DFT results

Crystal & Case & Method & Remark & lg of the uptake rate on TaN(100) relative to that on SiO$_{2}$, at 150 °C & lg of the uptake rate on TaN(100) relative to that on SiO$_{2}$, at 250 °C & lg of the uptake rate on TaN(100) relative to that on SiO$_{2}$, at 350 °C \\
\hline
bare cubic TaN(100), distorted versus amorphous SiO2 with 4.1 OH per nm² & initial uptake of (cyclopentadienyl)tris(dimethylamido)hafnium with no inhibitor, under 10 Pa of precursor & transition-state theory on r²SCAN+rVV10 (no better than guessing on published processes) & this method missed its lab check on sticking probabilities; first steps on ideal surfaces, not a film's selectivity; one patch of a glass that a learned potential made; the slab has a lower form; this approach missed its lab check on selectivity; uptake on TaN(100) may be too high & 0.0 & 0.0 & 0.0 \\